Formula & Case & Method & Remark & Trap energy E$_{T}$ − E$_{V}$ for the +1/0 transition, with respect to the In$_{0.5}$Ga$_{0.5}$As valence band [eV] \\
\hline
V_O carrying 2 extra H atoms near the Al$_{2}$O$_{3}$/In$_{0.5}$Ga$_{0.5}$As(110) heterointerface & 0.3 Å into the amorphous Al2O3 from interface 1, the upper (110) face of In0.5Ga0.5As against Al2O3 & HISS & one site in one model; one charge is only metastable; the same calculation in HSE06 missed its lab check & -0.04 \\